Calculated properties

We ran r²SCAN on a vanadium-on-Y substitution in cubic Y₂O₃ (Ia3̄, #206) (Y site surrounded by 6 O atoms averaging 2.28 Å away, m_tot(q = +1) = 1 μB, m_tot(q = 0) = 2 μB) (remark: such values missed their lab check) and found that its PL FWHM (0 K, electron capture, initial charge +1) is 0.60 eV.
When a complex of a Mg-on-Ga substitution and a Zn-on-Ga substitution in hexagonal GaN (total magnetic moment 1 μB for q = -1 and 0 μB for q = -2) is calculated with DD-r2SCAN (remark: the pair isn't bound at some charges; such values missed their lab check), the PL FWHM (0 K, electron capture, initial charge -1) is 0.42 eV and the emission FWHM at 0 K for hole capture in charge state -2 is 0.32 eV.
We ran HSE06 on Mg on Si's site in 3C-SiC (F-43m) (net spin 1 μB at charge -1 and 0 μB at charge -2) (remark: such values missed their lab check) and found that its emission FWHM at 0 K for hole capture in charge state -2 is 0.37 eV.
When a complex of a Ca-on-Ga substitution and a Ga monovacancy in beta-Ga₂O₃ (C2/m, #12) (Ga sites: CN = 4 to O, d_avg = 1.84 Å, and CN = 6 to O, d_avg = 2.00 Å, M = 0 μB (q = -2), 1 μB (q = -3), metastable at q = -2) is calculated with HISS (remark: one charge is never the lowest (negative U); may be a broken-symmetry spin state; the pair isn't bound at some charges; an unsure charge correction; the host also self-traps holes; such values missed their lab check), the emission FWHM at 0 K for hole capture in charge state -3 is 0.58 eV.
When a complex of an O monovacancy and an O monovacancy in monoclinic HfO₂ (O sites: CN = 4 to Hf, d_avg = 2.20 Å, and CN = 3 to Hf, d_avg = 2.08 Å, M = 1 μB (q = +1), 0 μB (q = 0)) is calculated with HSE06 (remark: such values missed their lab check), the PL FWHM (0 K, electron capture, initial charge +1) is 0.43 eV.
We ran DD-r2SCAN on a Pd-on-Ti substitution in rutile TiO₂ (total magnetic moment 1 μB for q = -1 and 2 μB for q = -2) (remark: depends on the cell's size; the host also self-traps holes; such values missed their lab check) and found that its emission FWHM at 0 K for hole capture in charge state -2 is 0.57 eV.
When a Te-on-O substitution in corundum (Al₂O₃) (total magnetic moment 1 μB for q = -1 and 0 μB for q = -2) is calculated with HISS (remark: one charge is never the lowest (negative U); such values missed their lab check), the emission FWHM at 0 K for hole capture in charge state -2 is 0.89 eV.
We ran HSE06 on a Co-on-Ti substitution in antiferrodistortive SrTiO₃ (total magnetic moment 2 μB for q = +1 and 1 μB for q = 0) (remark: the same atoms are lower as another defect; the spin is unsure; depends on the cell's size; may include a distortion of the host itself; such values missed their lab check) and found that its PL FWHM (0 K, electron capture, initial charge +1) is 0.52 eV.
When a Cr-on-La substitution in A-La₂O₃ (total magnetic moment 2 μB for q = +1 and 3 μB for q = 0) is calculated with r²SCAN (remark: the host also self-traps holes; such values missed their lab check), the emission FWHM at 0 K for hole capture in charge state 0 is 0.54 eV.
We ran r²SCAN on an Au-on-Hf substitution in ordered Hf₀.₅Zr₀.₅O₂ (Pc, #7) (total magnetic moment 0 μB for q = +1 and 1 μB for q = 0) (remark: such values missed their lab check) and found that its PL FWHM (0 K, electron capture, initial charge +1) is 0.55 eV.
We ran HSE06 on a Tc-on-In substitution in zinc-blende InP (F4̄3m, #216) (total magnetic moment 1 μB for q = +1 and 0 μB for q = 0) (remark: such values missed their lab check) and found that its PL FWHM (0 K, electron capture, initial charge +1) is 0.12 eV and its emission FWHM at 0 K for hole capture in charge state 0 is 0.12 eV.
We ran DD-r2SCAN on interstitial Mo in zinc-blende GaAs (F-43m) (net spin 2 μB at charge +2 and 1 μB at charge +1) (remark: such values missed their lab check) and found that its PL FWHM (0 K, electron capture, initial charge +2) is 0.11 eV and its emission FWHM at 0 K for hole capture in charge state +1 is 0.11 eV.